{"compound": "CaHg₂Se₃", "space_group": "Imm2", "method": "r2SCAN+rVV10", "ρ [g/cc]": 6.07, "decomposition energy (negative if stable) [meV per atom]": 162, "cohesive energy per atom [eV atom⁻¹]": 2.75}
{"compound": "bismuth oxide", "space_group": "P4̄2₁c", "method": "r2SCAN+rVV10", "total magnetic moment per atom [μ_B/atom]": 0.00}